Formula; Theory; U_eff [eV]; E_B [eV]
three-coordinated O vacancy next to the Mg dopant in HfO2 (Δμ(O) = −2 eV); HSE06; 0.684; 1.83